{"formula": "a-Al0.5Hf0.5O1.07N0.46 deposited on GaN", "xc": "r²SCAN with hybrid band edges", "remark": "a learned potential made the glass", "hole barrier [eV]": 0.15}
{"formula": "AgIn5Se8 (001)/Pb2ZrTiO6 (110) [perovskite (100)]", "xc": "r²SCAN+rVV10 with HSE06 band edges", "valence offset (film less substrate) [eV]": -0.34}
{"formula": "BaMoO4 (001)/Bi2TeO5 (100)", "xc": "r²SCAN+rVV10 with HSE06 band edges", "valence offset (film less substrate) [eV]": -1.60, "conduction offset (film less substrate) [eV]": 0.84}
{"formula": "Sc3FeC4/diamond (100)", "xc": "r²SCAN with HSE06 band edges", "remark": "this method failed its lab check", "electron barrier [eV]": 3.98, "hole barrier [eV]": 1.32}
{"formula": "rock salt-type NbC (110)–Ga (010) interface", "xc": "r²SCAN+rVV10", "work of separation [J/m²]": 2.95, "contact angle [degrees]": 0, "spacing [Å]": 1.93}
{"formula": "CsS (101)/NaInSe2 (10-11)", "xc": "r²SCAN+rVV10 with HSE06 band edges", "valence offset (film less substrate) [eV]": 1.06, "conduction offset (film less substrate) [eV]": 1.98}
{"formula": "Co2Si (001)/Zr2InN (0001) stack", "xc": "r²SCAN+rVV10", "work of separation [J/m²]": 4.43, "shortest distance across [Å]": 2.29, "contact potential [eV]": 0.22}
{"formula": "BaF2 (110)/Mg3NF3 (100)", "xc": "r²SCAN+rVV10 with HSE06 band edges", "valence offset (film less substrate) [eV]": -4.00, "conduction offset (film less substrate) [eV]": -0.65}